DFT results

Within optB88-vdW, CuAu-I-type MnPt is found to have a magnetic moment per atom of 0.0 Bohr magnetons per atom.
RbTlTeSe4 in No. 8 was studied in r2SCAN+SOC (remark: doubtful: it includes the strain energy of another functional's geometry), where its E_f equals -0.5 eV atom⁻¹.
Within PBEsol, In3NAs2 in No. 156 (+3% strain along [0001], no Poisson relaxation) is found to have an avg. NN distance rNN of 2.418 Å, a minimum first-shell distance around As of 2.582 Å and a first-shell As bond distance (max.) of 2.711 Å.
Sr2Si3GeO10 in No. 2 was studied in PBEsol, where its electron band mass equals 0.49 m_e.